Crystal; Symmetry; System; Functional; Remark; ²⁷Al isotropic hyperfine coupling constant [MHz]; ²⁷Al anisotropic hyperfine constant b (A∥ = a + 2b) [MHz]
alpha-aluminum(III) oxide; R-3c; Al vacancy (V(Al)), charge +2, spin 3/2, about C1 symmetry, nucleus: Al with 6 O at 1.82 to 2.00 Å, 3.49 Å from the atom with the most spin; PBEsol on HSE06 geometries; "a lower, rearranged state exists; the state is in doubt; the isotropic part lacks core polarization"; -6.69; 0.29